Simulation summary

compound  symmetry  case  functional  density of states within about 0.2 eV of the Fermi level [states/eV per atom]
Y3CuZn2  P4/mmm  (101) surface, 13.2 Å film  LDA  0.996